InGa4NAs4 in Cm | AM05 | calculated gap between filled and empty levels: 0.000 eV
CaMgS2O8 in P-3m1, Cu substituting for Mg, 1 in 6 | revM06 | calculated gap between filled and empty levels: 6.691 eV | net spin moment of the cell: 1 μB | largest spin moment on one atom: 0.902 μB
CuAlSTe in I212121, Sn substituting for Al, 1 in 8 | LDA | calculated gap between filled and empty levels: 0.000 eV
In3N2P in P1 | HSE06 | calculated gap between filled and empty levels: 0.039 eV